With HSE06, we obtain for Hf2MoRu (P4/mmm) a computed energy band gap of 0.00 eV.
With r²SCAN+D3(BJ), we obtain for montroydite (HgO) (ε_biax = +2% in the (001) plane) a computed energy band gap of 1.56 eV. As measured, unstrained HgO (Pnma) has a band gap of 2.2 eV.
With HSE06, we obtain for Ni4Ag (R-3m) a computed energy band gap of 0.00 eV.
With PBEsol, we obtain for LuNiF6 (R-3) a computed energy band gap of 0.00 eV.
Calculations on CaGe3S4 (Pm) with r²SCAN+rVV10 (remark: doubtful: this method may have relaxed the cell to another structure than the given one) yield a computed energy band gap of 0.86 eV.
Calculations on Ba3AsBr3 (Pm-3m) (on the lattice of Sr3AsBr3) with PBEsol yield a computed energy band gap of 0.29 eV.
Calculations on chalcopyrite AgInS2 (I-42d) with GW (G0W0 from r²SCAN) yield a computed energy band gap of 1.38 eV. Experimentally, it has a band gap of 1.9 eV (chalcopyrite).
With DD-PBE0, we obtain for BeMg3SeTe3 (Cm) a computed energy band gap of 3.16 eV.
Calculations on Ag4CaSb2 (R-3m) with r²SCAN+D3(BJ) yield a computed energy band gap of 0.00 eV.
Calculations on SrBi2SnO6 (R3) (at 4 GPa) with HSE06 yield a computed energy band gap of 4.08 eV.
With HSE06+D3(BJ), we obtain for 1T-NbTe2 (-1.5% [1-100] uniaxial strain, lateral dimensions fixed) a computed energy band gap of 0.00 eV. Measurements on unstrained NbTe2 (C2/m) find a band gap of 0 eV (a metal, no gap).
With LAK, we obtain for L12 Mn3Ge (Pm-3m) (+2.4% [001] uniaxial strain, lateral dimensions fixed) a computed energy band gap of 0.00 eV. As measured, unstrained Mn3Ge (phase not stated) has a band gap of 0 eV (a metal, no gap).
With r²SCANh, we obtain for zincblende ZnS (F-43m) (-3% [001] uniaxial strain) a computed energy band gap of 3.32 eV. In the lab, unstrained ZnS (sphalerite, F-43m) shows a band gap of 3.6 eV (at Γ).
With HSE06, we obtain for ZrNbCSn (P-3m1) a computed energy band gap of 0.00 eV.
With HSE06, we obtain for MgZr3 (I4/mmm) (ε_biax = +1.5% in the (001) plane) a computed energy band gap of 0.00 eV.
Calculations on ordered Si0.5Ge0.5 (Imm2) (at 1 GPa) with HSE06 yield a computed energy band gap of 0.55 eV. As measured, Si0.5Ge0.5 (alloy, amorphous) has an optical gap of 1.43 eV (film, hydrogenated a-Si,Ge:H, about 50 at.% Ge, magnetron sputtered, Tauc plot).
Calculations on ordered Si0.75Ge0.25C (P-43m) with B3LYP yield a computed energy band gap of 3.15 eV.
Calculations on SbS2 (C2/m) (ε_biax = -0.5% in the (001) plane) with optB86b-vdW yield a computed energy band gap of 0.59 eV.
With HISS, we obtain for In2STe2 (Imm2) a computed energy band gap of 2.28 eV.
Calculations on Cs2Pd3Se4 (Fmmm) with r²SCAN50 yield a computed energy band gap of 4.23 eV.
Calculations on GeTe2 (Fdd2) with rev-vdW-DF2 yield a computed energy band gap of 0.27 eV. Experimentally, GeTe2 (amorphous) has an optical gap of 0.85 eV (film, as-deposited by vacuum evaporation, Tauc plot).
Calculations on W3Al5 (Pmmm) (on the lattice of Nb3Al5) with HSE03 yield a computed energy band gap of 0.00 eV.
With PBEsol, we obtain for Ta2NbV3Mn6 (Cmmm) (ε_biax = +3% in the (010) plane) a computed energy band gap of 0.00 eV.
With HSE06, we obtain for Al2BP2As (I-4m2) (+2% [100] uniaxial strain, lateral dimensions fixed) a computed energy band gap of 1.40 eV.